First-principles data

Q: What does r²SCAN give for the (111) surface of cubic cobalt monogermanide?
A: The E_surf is 1.42 J/m².

Q: What does r²SCAN give for the (11-20) surface of rhombohedral Na9Li3BiNb3O16 (R3m)?
A: The E_surf is 0.80 J/m².

Q: What does r²SCAN give for the (101) surface of monoclinic HgZn4Ga16Ge3As24 (P2)?
A: The E_surf is 0.84 J/m².

Task: estimate the r²SCAN result for the (100) surface of tetragonal Cs2TaNbN4 (I-4).
Answer: E_surf 1.40 J/m²

Task: estimate the r²SCAN+rVV10 result for the (12-1) surface of monoclinic AsS2 (P21).
Answer: E_surf 0.24 J/m²

Q: What does r²SCAN+rVV10 give for the (111) surface of cubic Mg2Cd2OF6 (Fd-3m) (remark: may be polar)?
A: The E_surf is 1.30 J/m².

Task: estimate the r²SCAN result for the (112) surface of MnRhGe (Pnma).
Answer: E_surf 1.46 J/m²

Q: What does LDA give for the (001) surface of orthorhombic LaNiSi2 (Cmcm) (spin-unpolarized)?
A: The E_surf is 1.58 J/m².

Task: estimate the r²SCAN result for the (001) surface of Sc2HfN3 (P4/nmm).
Answer: E_surf 1.51 J/m²

Q: What does r²SCAN give for the (001) surface of monoclinic Li8Th3ZrTe12 (C2)?
A: The E_surf is 0.34 J/m².

Q: What does r²SCAN give for the (10-11) surface of ThTi2O6 (P-31m)?
A: The E_surf is 0.93 J/m².

Task: estimate the r²SCAN result for the (112) surface of chalcopyrite BeSiN2 (I-42d).
Answer: E_surf 3.39 J/m²

Q: What does r²SCAN give for the (11-20) surface of rhombohedral CaLaAlGeO6 (R3)?
A: The E_surf is 1.49 J/m².

Task: estimate the r²SCAN result for the (010) surface of orthorhombic CaTaAsO6 (Pna21).
Answer: E_surf 1.13 J/m²

Q: What does r²SCAN+rVV10 give for the (100) surface of cubic MgCd3Te4 (P-43m)?
A: The E_surf is 0.45 J/m².

Task: estimate the r²SCAN+rVV10 result for the (100) surface of orthorhombic Mg2GeTe4 (Pnma).
Answer: E_surf 0.33 J/m²

Q: What does r²SCAN+rVV10 give for the (110) surface of AgAu2TaSe4 (P-42m)?
A: The E_surf is 0.55 J/m².

Q: What does r²SCAN give for the (110) surface of cubic Pa3Co20B6 (Fm-3m)?
A: The E_surf is 2.26 J/m².

Q: What does r²SCAN give for the (201) surface of TiNbAl2 (Cmmm)?
A: The E_surf is 1.86 J/m².

Task: estimate the r²SCAN result for the (010) surface of CaLaCuGaO5 (Cm).
Answer: E_surf 1.55 J/m²

Q: What does r²SCAN+rVV10 give for the (10-10) surface of trigonal LaAlN2 (P3121)?
A: The E_surf is 2.05 J/m².

Task: estimate the r²SCAN+rVV10 result for the (102) surface of GeSi3C4 (I-42m).
Answer: E_surf 3.31 J/m²

Task: estimate the r²SCAN result for the (110) surface of tetragonal Fe2PdCu (P4mm).
Answer: E_surf 1.83 J/m²

Q: What does r²SCAN+rVV10 give for the (100) surface of monoclinic Pb5La2S8 (C2/m)?
A: The E_surf is 0.47 J/m².